Simulation summary

## AuIrSe4 [P2/m]
DFT (r2SCAN) results
C46: -9.7 GPa

## KCmMo2O8 [I-4]
DFT (r2SCAN) results
DOS effective mass md* of the conduction band: 2.7 mₑ
effective density of states for electrons at T = 300 K: 1.1e+20 cm⁻³
energy offset of the next same-spin conduction band: 0.17 eV
hole effective mass mh*: 17 mₑ
m*_DOS,h: 14 mₑ
NV (300 K): 1.4e+21 cm⁻³

## La2In3 [P4/mbm]
DFT (r2SCAN) results
remark: metallic, and in good metals electrons carry most of the heat
B/G: 1.99
longitudinal wave velocity: 3.61 km s⁻¹
transverse sound velocity: 1.98 km s⁻¹
average sound speed v_avg: 2.21 km s⁻¹
Debye temperature (ΘD): 211 K
glass limit of κ_lat: 0.43 W/(m·K)

## MgRhSi [Pnma]
DFT (r2SCAN) results
nearest-neighbour Rh–Si distance: 2.38 Å
nearest-neighbour Mg–Si distance: 2.76 Å

## V6CrRh [Cmmm]
DFT (r2SCAN) results
volume: 13.0 Å³ per atom

## IrSeBr [P3m1]
hybrid DFT (HSE06) results
calculated band gap: 2.19 eV

## inverse Heusler Fe2CoGe
DFT (r2SCAN) results
reflectivity (450 nm): 49 %
reflectivity (550 nm): 60 %
reflectivity (633 nm): 61 %
reflectivity (650 nm): 63 %

## Y6Ag5Au [Cmmm]
DFT (r2SCAN) results
unscreened Drude plasma frequency ħω_p: 4.59 eV
lowest principal unscreened plasma frequency: 4.47 eV
position of the lowest plasmon resonance: 11.48 eV
plasmonic quality factor −ε1/ε2 at 633 nm: 0.63
opaque-surface solar absorptance α_sol: 38 %
daylight transmittance of a 10 nm film: 54 %